Calculated properties

Task: estimate the r2SCAN+rVV10 result for the point defect Si<sub>C</sub> (6-fold site) in orthorhombic C<sub>2</sub>CrU (Pnma, orthorhombic) (1-in-16 replacement).
Answer: substitutional energy 2.4 eV

Task: estimate the DFT (PBEsol) result for the point defect Ru<sub>Co</sub> in tetragonal Al<sub>3</sub>CoSc<sub>4</sub> (P4/mmm, tetragonal) (1-in-4 replacement).
Answer: substitutional energy -0.6 eV

Q: What does OFR2 give for the point defect Ga<sub>Sn</sub> in tetragonal ordered Sn<sub>0.2</sub>Ge<sub>0.8</sub> (I4<sub>1</sub>/a, tetragonal) (1-in-6 replacement) (remark: doubtful: it includes the strain energy of another functional's geometry)?
A: The substitutional energy is -0.1 eV.

Task: estimate the r2SCAN meta-GGA result for the point defect Zr<sub>Ti</sub> in tetragonal CuMoTi (P4/nmm, tetragonal) (1-in-8 replacement).
Answer: substitutional energy 0.3 eV

Q: What does rMS-RPBEl give for the point defect Lu<sub>Y</sub> in cubic RhSbY (F-43m, cubic) (1-in-8 replacement) (remark: doubtful: it includes the strain energy of another functional's geometry)?
A: The substitutional energy is 0.1 eV.

Task: estimate the r2SCAN meta-GGA result for the point defect As<sub>Se</sub> (site 1 of 2) in orthorhombic ordered HgS<sub>0.25</sub>Se<sub>0.75</sub> (Pmn2<sub>1</sub>, orthorhombic) (1-in-12 replacement).
Answer: substitutional energy 1.3 eV

Q: What does PET-OMat-S+D3(BJ) (machine-learned potential) give for the point defect Lu<sub>Bi</sub> (3-fold site) in laitakarite (Bi<sub>4</sub>Se<sub>3</sub>) (1-in-16 replacement)?
A: The substitutional energy is -0.8 eV.

Task: estimate the DFT-LDA result for the point defect Al<sub>Cd</sub> in orthorhombic AsCa<sub>2</sub>CdSb (Cmc2<sub>1</sub>, orthorhombic) (1-in-6 replacement) (remark: doubtful: it includes the strain energy of another functional's geometry).
Answer: substitutional energy 0.3 eV